First-principles data

formula, symmetry, case, theory, remark, result
Al, "Fm-3m, cubic", Be replacing Al at the coherent twin interface with (111) twin plane, r²SCAN (VASP), not checked against measurements, "segregation energy at the site closest to the fault plane (negative = bound) 0.028 eV; minimum segregation energy among sites near the fault, negative if attractive -0.010 eV"
Mo, "Im-3m, cubic", Zn_Mo at the unstable stacking fault along the 1/2[11-1] slip path on (112), PBEsol on r²SCAN geometries, not checked against measurements, segregation energy at the site closest to the fault plane (negative = bound) -0.616 eV
W, "Im-3m, cubic", Li_W at the unstable stacking fault along the 1/2[1-11] slip path on (110), r2SCAN, not checked against measurements; the reference site may not be converged, "segregation energy at the site closest to the fault plane (negative = bound) -0.645 eV; change in fault energy per 1% of sites, estimated for a dilute random solid solution -30.3 mJ/m²"
Ru, "P63/mmc, hexagonal", Ta_Ru at the unstable stacking fault along the 1/3[-12-10] slip path on (10-10), r2SCAN, not checked against measurements; the reference site may not be converged, segregation energy at the site closest to the fault plane (negative = bound) -0.548 eV
one Cl atom replacing one Sc atom 2.6 Å under the Sc-terminated (010) face of ScSi, -, "axes c < a < b, Cl relaxes off the site", r²SCAN+rVV10 on rescaled rev-vdW-DF2 geometries, "the same calculation in rev-vdW-DF2 missed its lab check on pure metals; run without spin, though it may be magnetic; a whole plane shifted sideways, so it may depend on the slab's size; reference state: metastable, as a structure with a displaced host atom lies over 1 eV lower", energy of the impurity at this site relative to the same kind of site 4.8 Å deep (negative means more stable here) 0.01 eV
InAs, "F-43m, cubic", "H in an interstitial site at the intrinsic (111) stacking fault, defect charge of +1", PBEsol on rescaled r²SCAN geometries (VASP), not checked against measurements; uncertain by about 0.005 eV from the potential step across the fault, "minimum segregation energy over sites in the planar fault, for the side of the polar fault on which the defect has the lower energy, negative if bound to the fault -0.040 eV"
NiSi(010) slab with one Br atom substituted at the Ni site 3.3 Å below its Ni/Si-terminated surface, -, unit cell with b < a < c, RPBE on rescaled rev-vdW-DF2 geometries, "the same calculation in rev-vdW-DF2 missed its lab check on pure metals; metastable, as a structure with a displaced host atom lies lower; reference state: metastable, as a structure with a displaced host atom lies lower", energy of the impurity at this site relative to the same kind of site 5.0 Å deep (negative means more stable here) -0.31 eV
Si, "Fd-3m, cubic", "H interstitial at the (111) coherent twin boundary, defect charge of +1", PBEsol on rescaled r²SCAN geometries (VASP), not checked against measurements, segregation energy at the lowest-energy site in the fault (negative = bound) -0.054 eV